Crystal	Space group	Case	Method	Result
F₅HgLu	C2/c, No. 15	-	PBE0, of the electrons alone, at long wavelengths	birefringence 0.047; refractive index 1.484
LaN₄NbZn₂	P3₁21, No. 152	-	r²SCAN	volume 13.8 Å³/atom
GaAlF6	R32	-	r²SCAN	bulk modulus 46 GPa
La₂PbS₄	I-42d, No. 122	-	r2SCAN+rVV10, without spin-orbit coupling	mean electron mass 0.67 m_e
ordered Ta₀.₅Nb₀.₅N	P-6, No. 174	start: r²SCAN	G0W0@r2SCAN	lifetime of electrons at 2 eV by G0W0 15.3 fs; inelastic mean free path of electrons at 2 eV by G0W0 4.6 nm; lifetime of holes at 2 eV by G0W0 18.3 fs; inelastic mean free path of holes at 2 eV by G0W0 5.7 nm; inelastic mean free path of electrons at 5 eV by G0W0 0.7 nm
caesium tantalate	P4mm, No. 99	-	r²SCAN	hydrostatic piezoelectric coefficient 3.2 pC/N; least principal strain coefficient in a field along the polar axis -1.6 pC/N; largest piezoelectric shear coefficient 16.7 pC/N; largest coupling of a shear thickness vibration 4.4 %
S₃SbSc	Pnma, No. 62	-	r2SCAN+D4	volume 23.1 Å³/atom
Li3MgPd2H12	P-4m2	spin-orbit: if heavy	anisotropic Eliashberg theory in r2SCAN	superconducting temperature by anisotropic Eliashberg theory in r2SCAN, with any correction for spin-orbit coupling 25.3 K